DFT results

Compound & Case & Theory & Remark & Result \\
\hline
a-SiO2 with an areal F density of 4.1 atoms nm⁻² & band of the antisymmetric Si-F stretch of F bonded to Si (one mode per cell), 1.5 nm² cell & rev-vdW-DF2 & such values missed their lab check in r2SCAN+rVV10; one small patch, and a learned potential made the glass & band position (harmonic approximation) 965 cm^-1 \\
clean Si(001)-2×1 & band of the antisymmetric Si-Cl stretch of Cl bonded to Si (2 modes per cell) at the reacting site after the step SiHCl3(g) → SiCl3* + H* (at the two atoms of one dimer (bare Si and bare Si)), 2.4 nm² cell & DFT-PBEsol & the product may have lower forms & intensity-weighted average harmonic wavenumber 554 cm^-1 \\